{"formula": "NiAl", "sg": "Pm-3m", "case": "cleavage on the (210) plane", "xc": "DFT-r2SCAN", "remark": "this method missed its lab check; r2SCAN probably overstates the clean faces' magnetism; leaves out plastic flow and lattice trapping", "lowest mode-I Griffith critical stress intensity K_G among all crack-front directions [MPa m^0.5]": 0.97, "ideally brittle (Griffith) mode I toughness, maximised over crack front orientation [MPa m^0.5]": 1.05}
{"formula": "ZrSi2", "sg": "Cmcm", "case": "mode I cleavage on (001), C49 structure with c the shortest and b the longest axis", "xc": "DFT-r2SCAN", "remark": "this method missed its lab check; leaves out plastic flow and lattice trapping", "lowest mode-I Griffith critical stress intensity K_G among all crack-front directions [MPa m^0.5]": 0.90, "ideally brittle (Griffith) mode I toughness, maximised over crack front orientation [MPa m^0.5]": 0.93}
{"formula": "TiC", "sg": "Fm-3m", "case": "mode I cleavage on (211)", "xc": "DFT-r2SCAN", "remark": "this method missed its lab check; may depend on the slab's thickness; r2SCAN probably overstates the clean faces' magnetism; the clean faces are a reconstruction, which may need heat to form; leaves out plastic flow and lattice trapping", "mode I Griffith fracture toughness [MPa m^0.5]": 1.77}